formula; system; functional; remark; result
Si2N2O-on-silicon system with (001) substrate orientation; "added F atom (bonded to 1 Si at 1.61 Å; 0.5 Å into the amorphous Si2N2O from the interface) at a Si dangling bond (backed by three Si) with added F (charge 0; 0.3 Å into the Si from the interface) in a stack"; HSE06 ΔSCF; "atoms' shifts narrowly missed their lab check; one small model of the interface"; F 1s BE (vs. Si VBM, calibrated to one measured peak) 685.06 eV
ferroelectric orthorhombic HfO2; Lu_Hf defect, charge +1, spin 1, about C1 symmetry, nucleus: O with 3 Hf at 2.07 to 2.17 Å, 2.73 Å from the atom with the most spin; PBEsol on HSE06 geometries; "a lower, rearranged state exists; the electron may be partly the host's own"; "isotropic ¹⁷O hyperfine constant A_iso -2.36 MHz; anisotropic part b of the ¹⁷O hyperfine interaction (A∥ = a_iso + 2b) -5.67 MHz; oxygen-17 quadrupole coupling constant (QCC) 0.77 MHz; ∫(ρ↑ − ρ↓) dV over the atom's Voronoi cell 0.072 electrons"